Calculated properties

[TASK] As vacancy near where Al2O3 meets the cation-terminated (001) face of In0.5Ga0.5As, in In0.5Ga0.5As, 4.8 Å from Al2O3/In0.5Ga0.5As interface 2, lower cation-terminated In0.5Ga0.5As(001) face, site coordinated by 2 Ga and 2 In (remark: one site in one model; one charge is only metastable; the defect moves or rebonds away from this site; includes a wider rearrangement of the stack; not converged with the cell's size; the same calculation in HSE06 missed its lab check): E_t − E_v (-2/-3), In0.5Ga0.5As = 0.99 eV